Computed values

crystal & space group & theory & atomic volume [A^3/atom] \\
\hline
Ba4GeBi & C2/c, monoclinic & r²SCAN & 45.5 \\